Computed values

[HSE06] O₈SiZr₃ (I4̄2m, no. 121): energy of formation = -3.39 eV/atom
[r2SCAN] Ca₃Ga₃Rh (Imm2, no. 44): energy of formation = -0.58 eV/atom
[r2SCAN] InNaNbO₁₂P₃ (R3c, no. 161): energy of formation = -2.47 eV/atom
[r2SCAN] Sc3GeN2 (C2/m): energy of formation = -1.48 eV/atom
[HSE06] LiMgAlMo3O12 (Pna21): energy of formation = -2.28 eV/atom
[r²SCAN+rVV10] LuO₄Y (P3m1, no. 156): energy of formation = -3.14 eV/atom
[r2SCAN] Hf₂N₂Ti (C2/m, no. 12): energy of formation = -1.61 eV/atom
[HSEsol] Sr3GeO (Pnma): energy of formation = -1.53 eV/atom
[r²SCAN+rVV10] AsTeTh (P4/nmm, no. 129): energy of formation = -1.37 eV/atom
[r2SCAN] HfO₄Sn (P2/c, no. 13): energy of formation = -2.81 eV/atom
[PBEsol] Hf₆N₅ (C2/m, no. 12): energy of formation = -1.74 eV/atom
[r²SCAN+rVV10] Ca₄O₆Pd (R3̄c, no. 167): energy of formation = -2.60 eV/atom
[r2SCAN] Pt₄Sc₃Zn (P4/mmm, no. 123): energy of formation = -1.16 eV/atom
[r2SCAN] FeNaNdO₆W (P2₁, no. 4): energy of formation = -2.55 eV/atom
[HSE06+D3] PbS₇Sb₄ (P3̄m1, no. 164): energy of formation = -0.27 eV/atom
[r2SCAN] HfLa₄N₅ (C2/m, no. 12): energy of formation = -1.60 eV/atom
[rev-vdW-DF2] SSeZr (P3̄m1, no. 164): energy of formation = -1.50 eV/atom
[r2SCAN] CdPo (F4̄3m, no. 216): energy of formation = -0.36 eV/atom
[PBEsol] Y5Ni2Sb (I4/mcm): energy of formation = -0.56 eV/atom
[r2SCAN] Ca₃Se₄Sn (R3̄m, no. 166): energy of formation = -1.82 eV/atom
[r²SCAN+U] double perovskite Ba₂MgMoO₆: energy of formation = -2.87 eV/atom
[HSE06] BaTe₃Zr (Pnma, no. 62): energy of formation = -1.44 eV/atom
[r²SCAN+rVV10] MoO₁₂Te₃Y₂ (Pnma, no. 62): energy of formation = -2.25 eV/atom
[HSE06] Cd2GeSiP4 (I-4): energy of formation = -0.22 eV/atom